First-principles data

Within GW (G₀W₀@HSE06), InAl$_3$SbAs$_3$ in P3m1 is found to have a theoretical smallest direct gap of 1.433 eV.
PbCdSn2Se4 in C2/m (+3% biaxial strain in the (010) plane, other dimensions held) was studied in r2SCAN, where its energy relative to the unstrained cell equals 13.38 meV/atom and its mean in-plane stress, positive in tension equals 2.289 GPa.
Within r2SCAN, ZrSc$_2$Pt$_3$Pd$_3$In$_3$ in Imm2 (+2% biaxial strain in the (100) plane, other dimensions held) (remark: without LO-TO splitting) is found to have a highest zone-center phonon of 202 cm-1.
barium selenate in I4$_1$/amd was studied in HSE06, where its theoretical smallest direct gap equals 5.954 eV.
BaCu$_3$O$_4$ in Cmmm was studied in LDA, where its density of states within about 0.2 eV of the Fermi level equals 0.412 states/eV per atom and its largest spin moment on one atom equals 0.000 μB.
Au$_2$AgZn in P4/mmm was studied in LAK, where its density of states within about 0.2 eV of the Fermi level equals 0.258 states/eV per atom.
Within PBEsol, FrCsAgGaF6 in F-43m is found to have a transverse speed of sound in a polycrystal of 1.351 km/s and an elastic Debye temperature of 176.8 K.
In$_4$GaAs$_5$ in R3m was studied in PBEsol, where its volume equals 27.1 Å³/atom.